Calculated properties

Within PBEsol on HSE06 geometries, Y on Hf's site next to Y on Hf's site in HfO2 in Pca21 (charge -1, spin 1/2, about C1 symmetry, nucleus: O with 2 Hf at 2.05 to 2.09 Å and 2 Y at 2.19 to 3.02 Å, 2.67 Å from the atom with the most spin) (remark: this charge is never the stable one; the electron may be partly the host's own) is found to have a Fermi contact hyperfine coupling a_iso of ¹⁷O of -7.08 MHz, a ¹⁷O anisotropic HFCC A_aniso (A∥ = A_iso + 2A_aniso) of -13.4 MHz, a CQ(¹⁷O) of 1.78 MHz and a Voronoi atomic spin population ρ of 0.086 electrons.
Within DD-PBE0 on HSE06 geometries, Sn incorporated on the Zr sublattice in monoclinic ZrO₂ in P2₁/c (charge -1, spin 1/2, about C1 symmetry, nucleus: O with 3 Zr at 2.13 to 2.23 Å and 1 Sn at 2.34 Å, 2.34 Å from the atom with the most spin) (remark: this charge is never the stable one) is found to have a Fermi contact hyperfine coupling a_iso of ¹⁷O of -48.7 MHz, a ¹⁷O anisotropic HFCC A_aniso (A∥ = A_iso + 2A_aniso) of -7.11 MHz, a CQ(¹⁷O) of -1.06 MHz and a Voronoi atomic spin population ρ of 0.061 electrons.